First-principles data

tetragonal LiLaOTe (space group P4/nmm), temperature: 300 by Boltzmann equation in PET-MAD, on a structure that the potential relaxed and DFT didn't => Tr(κL)/3 at 300 K (BTE, ML interatomic potential) 5.91 W/mK, maximum directional lattice thermal conductivity κ_lat at T = 300 K (BTE with MLIP force constants) 7.23 W/mK, lowest directional lattice thermal conductivity at 300 K from the Boltzmann transport equation with a machine-learning interatomic potential 3.27 W/mK, ratio of maximum to minimum directional lattice thermal conductivity at 300 K from the Boltzmann transport equation with a machine learning interatomic potential 2.21, isotropic average of κl at 300 K in the absence of isotopic disorder (MLFF-based Boltzmann transport calculation) 6.17 W/mK, average fractional linewidth Γ/ω at T = 300 K from the phonon BTE with an ML potential 1.77 %
rhombohedral LuRu3RhP12 (space group R-3), temperature: 300 by Boltzmann equation in PET-MAD, on a structure that the potential relaxed and DFT didn't => Tr(κL)/3 at 300 K (BTE, ML interatomic potential) 4.10 W/mK, maximum directional lattice thermal conductivity κ_lat at T = 300 K (BTE with MLIP force constants) 4.11 W/mK, lowest directional lattice thermal conductivity at 300 K from the Boltzmann transport equation with a machine-learning interatomic potential 4.09 W/mK, ratio of maximum to minimum directional lattice thermal conductivity at 300 K from the Boltzmann transport equation with a machine learning interatomic potential 1.00, isotropic average of κl at 300 K in the absence of isotopic disorder (MLFF-based Boltzmann transport calculation) 4.18 W/mK, average fractional linewidth Γ/ω at T = 300 K from the phonon BTE with an ML potential 2.50 %
tetragonal HgGa2SnAs4 (space group I-42m), temperature: 300, grain: 50 by Boltzmann equation in PET-MAD, on a structure that the potential relaxed and DFT didn't => Tr(κL)/3 at 300 K (BTE, ML interatomic potential) 5.94 W/mK, maximum directional lattice thermal conductivity κ_lat at T = 300 K (BTE with MLIP force constants) 6.32 W/mK, lowest directional lattice thermal conductivity at 300 K from the Boltzmann transport equation with a machine-learning interatomic potential 5.19 W/mK, ratio of maximum to minimum directional lattice thermal conductivity at 300 K from the Boltzmann transport equation with a machine learning interatomic potential 1.22, isotropic average of κl at 300 K in the absence of isotopic disorder (MLFF-based Boltzmann transport calculation) 6.00 W/mK, average fractional linewidth Γ/ω at T = 300 K from the phonon BTE with an ML potential 1.21 %
hexagonal NaVW2S6 (space group P6_3/mcm), temperature: 300 by Boltzmann equation in PET-MAD, on a structure that the potential relaxed and DFT didn't => Tr(κL)/3 at 300 K (BTE, ML interatomic potential) 8.63 W/mK, maximum directional lattice thermal conductivity κ_lat at T = 300 K (BTE with MLIP force constants) 12.63 W/mK, lowest directional lattice thermal conductivity at 300 K from the Boltzmann transport equation with a machine-learning interatomic potential 0.63 W/mK, ratio of maximum to minimum directional lattice thermal conductivity at 300 K from the Boltzmann transport equation with a machine learning interatomic potential 20.20, isotropic average of κl at 300 K in the absence of isotopic disorder (MLFF-based Boltzmann transport calculation) 8.81 W/mK, average fractional linewidth Γ/ω at T = 300 K from the phonon BTE with an ML potential 0.84 %
trigonal GdGeRuO6 (space group P312), temperature: 300 by Boltzmann equation in PET-OMat, on a structure that the potential relaxed and DFT didn't => Tr(κL)/3 at 300 K (BTE, ML interatomic potential) 5.95 W/mK, maximum directional lattice thermal conductivity κ_lat at T = 300 K (BTE with MLIP force constants) 6.23 W/mK, lowest directional lattice thermal conductivity at 300 K from the Boltzmann transport equation with a machine-learning interatomic potential 5.38 W/mK, ratio of maximum to minimum directional lattice thermal conductivity at 300 K from the Boltzmann transport equation with a machine learning interatomic potential 1.16, isotropic average of κl at 300 K in the absence of isotopic disorder (MLFF-based Boltzmann transport calculation) 6.03 W/mK, average fractional linewidth Γ/ω at T = 300 K from the phonon BTE with an ML potential 1.69 %
cubic Bi2Nb3Te5 (space group I-43m), temperature: 300 by Boltzmann equation in PET-MAD, on a structure that the potential relaxed and DFT didn't => Tr(κL)/3 at 300 K (BTE, ML interatomic potential) 5.76 W/mK, maximum directional lattice thermal conductivity κ_lat at T = 300 K (BTE with MLIP force constants) 5.76 W/mK, lowest directional lattice thermal conductivity at 300 K from the Boltzmann transport equation with a machine-learning interatomic potential 5.76 W/mK, ratio of maximum to minimum directional lattice thermal conductivity at 300 K from the Boltzmann transport equation with a machine learning interatomic potential 1.00, isotropic average of κl at 300 K in the absence of isotopic disorder (MLFF-based Boltzmann transport calculation) 5.86 W/mK, average fractional linewidth Γ/ω at T = 300 K from the phonon BTE with an ML potential 0.66 %
orthorhombic CuPdO2 (space group Pmmm), temperature: 300 by Boltzmann equation in PET-MAD, on a structure that the potential relaxed and DFT didn't => Tr(κL)/3 at 300 K (BTE, ML interatomic potential) 42.01 W/mK, maximum directional lattice thermal conductivity κ_lat at T = 300 K (BTE with MLIP force constants) 59.11 W/mK, lowest directional lattice thermal conductivity at 300 K from the Boltzmann transport equation with a machine-learning interatomic potential 32.07 W/mK, ratio of maximum to minimum directional lattice thermal conductivity at 300 K from the Boltzmann transport equation with a machine learning interatomic potential 1.84, isotropic average of κl at 300 K in the absence of isotopic disorder (MLFF-based Boltzmann transport calculation) 44.66 W/mK, average fractional linewidth Γ/ω at T = 300 K from the phonon BTE with an ML potential 0.84 %
tetragonal PbMg2V2O8 (space group I4_1cd), temperature: 300 by Boltzmann equation in PET-MAD, on a structure that the potential relaxed and DFT didn't => Tr(κL)/3 at 300 K (BTE, ML interatomic potential) 2.23 W/mK, maximum directional lattice thermal conductivity κ_lat at T = 300 K (BTE with MLIP force constants) 2.73 W/mK, lowest directional lattice thermal conductivity at 300 K from the Boltzmann transport equation with a machine-learning interatomic potential 1.98 W/mK, ratio of maximum to minimum directional lattice thermal conductivity at 300 K from the Boltzmann transport equation with a machine learning interatomic potential 1.38, isotropic average of κl at 300 K in the absence of isotopic disorder (MLFF-based Boltzmann transport calculation) 2.23 W/mK, average fractional linewidth Γ/ω at T = 300 K from the phonon BTE with an ML potential 2.39 %
rhombohedral BaMgPt2O6 (space group R-3), temperature: 300 by Boltzmann equation in PET-MAD, on a structure that the potential relaxed and DFT didn't => Tr(κL)/3 at 300 K (BTE, ML interatomic potential) 9.89 W/mK, maximum directional lattice thermal conductivity κ_lat at T = 300 K (BTE with MLIP force constants) 12.67 W/mK, lowest directional lattice thermal conductivity at 300 K from the Boltzmann transport equation with a machine-learning interatomic potential 4.33 W/mK, ratio of maximum to minimum directional lattice thermal conductivity at 300 K from the Boltzmann transport equation with a machine learning interatomic potential 2.93, isotropic average of κl at 300 K in the absence of isotopic disorder (MLFF-based Boltzmann transport calculation) 10.02 W/mK, average fractional linewidth Γ/ω at T = 300 K from the phonon BTE with an ML potential 1.07 %
tetragonal Be2PdS3 (space group P4_2/mmc), temperature: 300 by Boltzmann equation in PET-MAD, on a structure that the potential relaxed and DFT didn't => Tr(κL)/3 at 300 K (BTE, ML interatomic potential) 44.56 W/mK, maximum directional lattice thermal conductivity κ_lat at T = 300 K (BTE with MLIP force constants) 58.75 W/mK, lowest directional lattice thermal conductivity at 300 K from the Boltzmann transport equation with a machine-learning interatomic potential 16.17 W/mK, ratio of maximum to minimum directional lattice thermal conductivity at 300 K from the Boltzmann transport equation with a machine learning interatomic potential 3.63, isotropic average of κl at 300 K in the absence of isotopic disorder (MLFF-based Boltzmann transport calculation) 48.24 W/mK, average fractional linewidth Γ/ω at T = 300 K from the phonon BTE with an ML potential 0.39 %
SrBiScHfO6 (space group R3), temperature: 300 by Boltzmann equation in PET-MAD, on a structure that the potential relaxed and DFT didn't => Tr(κL)/3 at 300 K (BTE, ML interatomic potential) 1.89 W/mK, maximum directional lattice thermal conductivity κ_lat at T = 300 K (BTE with MLIP force constants) 2.00 W/mK, lowest directional lattice thermal conductivity at 300 K from the Boltzmann transport equation with a machine-learning interatomic potential 1.66 W/mK, ratio of maximum to minimum directional lattice thermal conductivity at 300 K from the Boltzmann transport equation with a machine learning interatomic potential 1.21, isotropic average of κl at 300 K in the absence of isotopic disorder (MLFF-based Boltzmann transport calculation) 1.89 W/mK, average fractional linewidth Γ/ω at T = 300 K from the phonon BTE with an ML potential 6.77 %
rhombohedral La2GeBr2 (space group R-3m), temperature: 300 by Boltzmann equation in PET-MAD, on a structure that the potential relaxed and DFT didn't => Tr(κL)/3 at 300 K (BTE, ML interatomic potential) 2.57 W/mK, maximum directional lattice thermal conductivity κ_lat at T = 300 K (BTE with MLIP force constants) 3.72 W/mK, lowest directional lattice thermal conductivity at 300 K from the Boltzmann transport equation with a machine-learning interatomic potential 0.27 W/mK, ratio of maximum to minimum directional lattice thermal conductivity at 300 K from the Boltzmann transport equation with a machine learning interatomic potential 13.87, isotropic average of κl at 300 K in the absence of isotopic disorder (MLFF-based Boltzmann transport calculation) 2.59 W/mK, average fractional linewidth Γ/ω at T = 300 K from the phonon BTE with an ML potential 1.40 %
orthorhombic CdZnSb4 (space group P2_12_12_1), temperature: 300 by Boltzmann equation in PET-MAD, on a structure that the potential relaxed and DFT didn't => Tr(κL)/3 at 300 K (BTE, ML interatomic potential) 2.88 W/mK, maximum directional lattice thermal conductivity κ_lat at T = 300 K (BTE with MLIP force constants) 3.11 W/mK, lowest directional lattice thermal conductivity at 300 K from the Boltzmann transport equation with a machine-learning interatomic potential 2.43 W/mK, ratio of maximum to minimum directional lattice thermal conductivity at 300 K from the Boltzmann transport equation with a machine learning interatomic potential 1.28, isotropic average of κl at 300 K in the absence of isotopic disorder (MLFF-based Boltzmann transport calculation) 2.89 W/mK, average fractional linewidth Γ/ω at T = 300 K from the phonon BTE with an ML potential 1.39 %
monoclinic Cs4Cu2Cd5S8 (space group C2), temperature: 300 by Boltzmann equation in PET-MAD, on a structure that the potential relaxed and DFT didn't => Tr(κL)/3 at 300 K (BTE, ML interatomic potential) 0.42 W/mK, maximum directional lattice thermal conductivity κ_lat at T = 300 K (BTE with MLIP force constants) 0.50 W/mK, lowest directional lattice thermal conductivity at 300 K from the Boltzmann transport equation with a machine-learning interatomic potential 0.34 W/mK, ratio of maximum to minimum directional lattice thermal conductivity at 300 K from the Boltzmann transport equation with a machine learning interatomic potential 1.49, isotropic average of κl at 300 K in the absence of isotopic disorder (MLFF-based Boltzmann transport calculation) 0.42 W/mK, average fractional linewidth Γ/ω at T = 300 K from the phonon BTE with an ML potential 5.82 %
trigonal CsBe2I5 (space group P31m), temperature: 300 by Boltzmann equation in PET-MAD, on a structure that the potential relaxed and DFT didn't => Tr(κL)/3 at 300 K (BTE, ML interatomic potential) 0.52 W/mK, maximum directional lattice thermal conductivity κ_lat at T = 300 K (BTE with MLIP force constants) 0.68 W/mK, lowest directional lattice thermal conductivity at 300 K from the Boltzmann transport equation with a machine-learning interatomic potential 0.21 W/mK, ratio of maximum to minimum directional lattice thermal conductivity at 300 K from the Boltzmann transport equation with a machine learning interatomic potential 3.16, isotropic average of κl at 300 K in the absence of isotopic disorder (MLFF-based Boltzmann transport calculation) 0.52 W/mK, average fractional linewidth Γ/ω at T = 300 K from the phonon BTE with an ML potential 4.10 %
tetragonal Ba3Sn2O7 (space group I4/mmm), temperature: 300 by Boltzmann equation in PET-MAD, on a structure that the potential relaxed and DFT didn't => Tr(κL)/3 at 300 K (BTE, ML interatomic potential) 5.48 W/mK, maximum directional lattice thermal conductivity κ_lat at T = 300 K (BTE with MLIP force constants) 6.47 W/mK, lowest directional lattice thermal conductivity at 300 K from the Boltzmann transport equation with a machine-learning interatomic potential 3.50 W/mK, ratio of maximum to minimum directional lattice thermal conductivity at 300 K from the Boltzmann transport equation with a machine learning interatomic potential 1.85, isotropic average of κl at 300 K in the absence of isotopic disorder (MLFF-based Boltzmann transport calculation) 5.51 W/mK, average fractional linewidth Γ/ω at T = 300 K from the phonon BTE with an ML potential 2.25 %
GaAl2As3 (space group P3m1), temperature: 300 by Boltzmann equation in PET-MAD, on a structure that the potential relaxed and DFT didn't => Tr(κL)/3 at 300 K (BTE, ML interatomic potential) 42.71 W/mK, maximum directional lattice thermal conductivity κ_lat at T = 300 K (BTE with MLIP force constants) 45.98 W/mK, lowest directional lattice thermal conductivity at 300 K from the Boltzmann transport equation with a machine-learning interatomic potential 36.17 W/mK, ratio of maximum to minimum directional lattice thermal conductivity at 300 K from the Boltzmann transport equation with a machine learning interatomic potential 1.27, isotropic average of κl at 300 K in the absence of isotopic disorder (MLFF-based Boltzmann transport calculation) 43.27 W/mK, average fractional linewidth Γ/ω at T = 300 K from the phonon BTE with an ML potential 0.35 %
monoclinic Na7Au9S8 (space group C2), temperature: 300 by Boltzmann equation in PET-MAD, on a structure that the potential relaxed and DFT didn't => Tr(κL)/3 at 300 K (BTE, ML interatomic potential) 0.60 W/mK, maximum directional lattice thermal conductivity κ_lat at T = 300 K (BTE with MLIP force constants) 0.64 W/mK, lowest directional lattice thermal conductivity at 300 K from the Boltzmann transport equation with a machine-learning interatomic potential 0.58 W/mK, ratio of maximum to minimum directional lattice thermal conductivity at 300 K from the Boltzmann transport equation with a machine learning interatomic potential 1.10, isotropic average of κl at 300 K in the absence of isotopic disorder (MLFF-based Boltzmann transport calculation) 0.60 W/mK, average fractional linewidth Γ/ω at T = 300 K from the phonon BTE with an ML potential 5.30 %
rhombohedral zinc silicofluoride (space group R-3), temperature: 300 by Boltzmann equation in PET-MAD, on a structure that the potential relaxed and DFT didn't => Tr(κL)/3 at 300 K (BTE, ML interatomic potential) 4.50 W/mK, maximum directional lattice thermal conductivity κ_lat at T = 300 K (BTE with MLIP force constants) 5.39 W/mK, lowest directional lattice thermal conductivity at 300 K from the Boltzmann transport equation with a machine-learning interatomic potential 4.06 W/mK, ratio of maximum to minimum directional lattice thermal conductivity at 300 K from the Boltzmann transport equation with a machine learning interatomic potential 1.33, isotropic average of κl at 300 K in the absence of isotopic disorder (MLFF-based Boltzmann transport calculation) 4.52 W/mK, average fractional linewidth Γ/ω at T = 300 K from the phonon BTE with an ML potential 2.90 %
monoclinic Cd2Sn3O8 (space group C2/m), temperature: 300 by Boltzmann equation in PET-MAD, on a structure that the potential relaxed and DFT didn't => Tr(κL)/3 at 300 K (BTE, ML interatomic potential) 8.33 W/mK, maximum directional lattice thermal conductivity κ_lat at T = 300 K (BTE with MLIP force constants) 10.67 W/mK, lowest directional lattice thermal conductivity at 300 K from the Boltzmann transport equation with a machine-learning interatomic potential 5.65 W/mK, ratio of maximum to minimum directional lattice thermal conductivity at 300 K from the Boltzmann transport equation with a machine learning interatomic potential 1.89, isotropic average of κl at 300 K in the absence of isotopic disorder (MLFF-based Boltzmann transport calculation) 8.45 W/mK, average fractional linewidth Γ/ω at T = 300 K from the phonon BTE with an ML potential 1.70 %
tetragonal NaHg2InTe4 (space group I-4), temperature: 300 by Boltzmann equation in PET-MAD, on a structure that the potential relaxed and DFT didn't => Tr(κL)/3 at 300 K (BTE, ML interatomic potential) 0.45 W/mK, maximum directional lattice thermal conductivity κ_lat at T = 300 K (BTE with MLIP force constants) 0.47 W/mK, lowest directional lattice thermal conductivity at 300 K from the Boltzmann transport equation with a machine-learning interatomic potential 0.42 W/mK, ratio of maximum to minimum directional lattice thermal conductivity at 300 K from the Boltzmann transport equation with a machine learning interatomic potential 1.13, isotropic average of κl at 300 K in the absence of isotopic disorder (MLFF-based Boltzmann transport calculation) 0.45 W/mK, average fractional linewidth Γ/ω at T = 300 K from the phonon BTE with an ML potential 6.38 %
trigonal LiGa3SnP4 (space group P3m1), temperature: 300 by Boltzmann equation in PET-MAD, on a structure that the potential relaxed and DFT didn't => Tr(κL)/3 at 300 K (BTE, ML interatomic potential) 4.11 W/mK, maximum directional lattice thermal conductivity κ_lat at T = 300 K (BTE with MLIP force constants) 5.77 W/mK, lowest directional lattice thermal conductivity at 300 K from the Boltzmann transport equation with a machine-learning interatomic potential 0.78 W/mK, ratio of maximum to minimum directional lattice thermal conductivity at 300 K from the Boltzmann transport equation with a machine learning interatomic potential 7.35, isotropic average of κl at 300 K in the absence of isotopic disorder (MLFF-based Boltzmann transport calculation) 4.17 W/mK, average fractional linewidth Γ/ω at T = 300 K from the phonon BTE with an ML potential 4.21 %
tetragonal Cu2GeO4 (space group I4_1/amd), temperature: 300 by Boltzmann equation in PET-MAD, on a structure that the potential relaxed and DFT didn't => Tr(κL)/3 at 300 K (BTE, ML interatomic potential) 13.83 W/mK, maximum directional lattice thermal conductivity κ_lat at T = 300 K (BTE with MLIP force constants) 18.56 W/mK, lowest directional lattice thermal conductivity at 300 K from the Boltzmann transport equation with a machine-learning interatomic potential 4.38 W/mK, ratio of maximum to minimum directional lattice thermal conductivity at 300 K from the Boltzmann transport equation with a machine learning interatomic potential 4.24, isotropic average of κl at 300 K in the absence of isotopic disorder (MLFF-based Boltzmann transport calculation) 14.05 W/mK, average fractional linewidth Γ/ω at T = 300 K from the phonon BTE with an ML potential 1.32 %
monoclinic Ca3MgC4O12 (space group P2_1), temperature: 300 by Boltzmann equation in PET-MAD, on a structure that the potential relaxed and DFT didn't => Tr(κL)/3 at 300 K (BTE, ML interatomic potential) 1.75 W/mK, maximum directional lattice thermal conductivity κ_lat at T = 300 K (BTE with MLIP force constants) 2.20 W/mK, lowest directional lattice thermal conductivity at 300 K from the Boltzmann transport equation with a machine-learning interatomic potential 1.40 W/mK, ratio of maximum to minimum directional lattice thermal conductivity at 300 K from the Boltzmann transport equation with a machine learning interatomic potential 1.57, isotropic average of κl at 300 K in the absence of isotopic disorder (MLFF-based Boltzmann transport calculation) 1.78 W/mK, average fractional linewidth Γ/ω at T = 300 K from the phonon BTE with an ML potential 3.50 %
rhombohedral Ca2Pt3O8 (space group R-3m), temperature: 300 by Boltzmann equation in PET-MAD, on a structure that the potential relaxed and DFT didn't => Tr(κL)/3 at 300 K (BTE, ML interatomic potential) 21.78 W/mK, maximum directional lattice thermal conductivity κ_lat at T = 300 K (BTE with MLIP force constants) 25.94 W/mK, lowest directional lattice thermal conductivity at 300 K from the Boltzmann transport equation with a machine-learning interatomic potential 13.48 W/mK, ratio of maximum to minimum directional lattice thermal conductivity at 300 K from the Boltzmann transport equation with a machine learning interatomic potential 1.92, isotropic average of κl at 300 K in the absence of isotopic disorder (MLFF-based Boltzmann transport calculation) 22.00 W/mK, average fractional linewidth Γ/ω at T = 300 K from the phonon BTE with an ML potential 0.80 %
orthorhombic CsCd2SbTe (space group Pnma), temperature: 300 by Boltzmann equation in PET-MAD, on a structure that the potential relaxed and DFT didn't => Tr(κL)/3 at 300 K (BTE, ML interatomic potential) 0.76 W/mK, maximum directional lattice thermal conductivity κ_lat at T = 300 K (BTE with MLIP force constants) 0.89 W/mK, lowest directional lattice thermal conductivity at 300 K from the Boltzmann transport equation with a machine-learning interatomic potential 0.64 W/mK, ratio of maximum to minimum directional lattice thermal conductivity at 300 K from the Boltzmann transport equation with a machine learning interatomic potential 1.39, isotropic average of κl at 300 K in the absence of isotopic disorder (MLFF-based Boltzmann transport calculation) 0.76 W/mK, average fractional linewidth Γ/ω at T = 300 K from the phonon BTE with an ML potential 3.63 %
trigonal indium tribromide (space group P-3), temperature: 300 by Boltzmann equation in PET-MAD, on a structure that the potential relaxed and DFT didn't => Tr(κL)/3 at 300 K (BTE, ML interatomic potential) 0.66 W/mK, maximum directional lattice thermal conductivity κ_lat at T = 300 K (BTE with MLIP force constants) 0.74 W/mK, lowest directional lattice thermal conductivity at 300 K from the Boltzmann transport equation with a machine-learning interatomic potential 0.62 W/mK, ratio of maximum to minimum directional lattice thermal conductivity at 300 K from the Boltzmann transport equation with a machine learning interatomic potential 1.20, isotropic average of κl at 300 K in the absence of isotopic disorder (MLFF-based Boltzmann transport calculation) 0.66 W/mK, average fractional linewidth Γ/ω at T = 300 K from the phonon BTE with an ML potential 4.95 %
hexagonal zinc(II) oxide (space group P6_3mc), temperature: 300 by Boltzmann equation in PET-MAD, on a structure that the potential relaxed and DFT didn't => Tr(κL)/3 at 300 K (BTE, ML interatomic potential) 54.45 W/mK, maximum directional lattice thermal conductivity κ_lat at T = 300 K (BTE with MLIP force constants) 63.33 W/mK, lowest directional lattice thermal conductivity at 300 K from the Boltzmann transport equation with a machine-learning interatomic potential 50.01 W/mK, ratio of maximum to minimum directional lattice thermal conductivity at 300 K from the Boltzmann transport equation with a machine learning interatomic potential 1.27, isotropic average of κl at 300 K in the absence of isotopic disorder (MLFF-based Boltzmann transport calculation) 61.04 W/mK, average fractional linewidth Γ/ω at T = 300 K from the phonon BTE with an ML potential 0.70 %; vs observed: ZnO (wurtzite, P63mc): thermal conductivity 0.54 W/(cm K) (300 K)
triclinic CuBeSi3As5 (space group P1), temperature: 300 by Boltzmann equation in PET-MAD, on a structure that the potential relaxed and DFT didn't => Tr(κL)/3 at 300 K (BTE, ML interatomic potential) 23.50 W/mK, maximum directional lattice thermal conductivity κ_lat at T = 300 K (BTE with MLIP force constants) 24.57 W/mK, lowest directional lattice thermal conductivity at 300 K from the Boltzmann transport equation with a machine-learning interatomic potential 22.82 W/mK, ratio of maximum to minimum directional lattice thermal conductivity at 300 K from the Boltzmann transport equation with a machine learning interatomic potential 1.08, isotropic average of κl at 300 K in the absence of isotopic disorder (MLFF-based Boltzmann transport calculation) 23.68 W/mK, average fractional linewidth Γ/ω at T = 300 K from the phonon BTE with an ML potential 0.57 %
PbMoO4 (space group P21/c), temperature: 300 by Boltzmann equation in PET-MAD, on a structure that the potential relaxed and DFT didn't => Tr(κL)/3 at 300 K (BTE, ML interatomic potential) 0.98 W/mK, maximum directional lattice thermal conductivity κ_lat at T = 300 K (BTE with MLIP force constants) 1.29 W/mK, lowest directional lattice thermal conductivity at 300 K from the Boltzmann transport equation with a machine-learning interatomic potential 0.58 W/mK, ratio of maximum to minimum directional lattice thermal conductivity at 300 K from the Boltzmann transport equation with a machine learning interatomic potential 2.24, isotropic average of κl at 300 K in the absence of isotopic disorder (MLFF-based Boltzmann transport calculation) 0.99 W/mK, average fractional linewidth Γ/ω at T = 300 K from the phonon BTE with an ML potential 5.08 %; vs observed: PbMoO4 (scheelite, I41/a): thermal conductivity 1.5 W/(m K) (single crystal, 298 K)
orthorhombic RbTlAl2O4 (space group Pbca), temperature: 300 by Boltzmann equation in PET-MAD, on a structure that the potential relaxed and DFT didn't => Tr(κL)/3 at 300 K (BTE, ML interatomic potential) 1.70 W/mK, maximum directional lattice thermal conductivity κ_lat at T = 300 K (BTE with MLIP force constants) 1.87 W/mK, lowest directional lattice thermal conductivity at 300 K from the Boltzmann transport equation with a machine-learning interatomic potential 1.52 W/mK, ratio of maximum to minimum directional lattice thermal conductivity at 300 K from the Boltzmann transport equation with a machine learning interatomic potential 1.23, isotropic average of κl at 300 K in the absence of isotopic disorder (MLFF-based Boltzmann transport calculation) 1.70 W/mK, average fractional linewidth Γ/ω at T = 300 K from the phonon BTE with an ML potential 5.18 %
orthorhombic MgZnSnAs2Se (space group Imm2), temperature: 300 by Boltzmann equation in PET-MAD, on a structure that the potential relaxed and DFT didn't => Tr(κL)/3 at 300 K (BTE, ML interatomic potential) 14.89 W/mK, maximum directional lattice thermal conductivity κ_lat at T = 300 K (BTE with MLIP force constants) 19.01 W/mK, lowest directional lattice thermal conductivity at 300 K from the Boltzmann transport equation with a machine-learning interatomic potential 9.97 W/mK, ratio of maximum to minimum directional lattice thermal conductivity at 300 K from the Boltzmann transport equation with a machine learning interatomic potential 1.91, isotropic average of κl at 300 K in the absence of isotopic disorder (MLFF-based Boltzmann transport calculation) 15.43 W/mK, average fractional linewidth Γ/ω at T = 300 K from the phonon BTE with an ML potential 0.83 %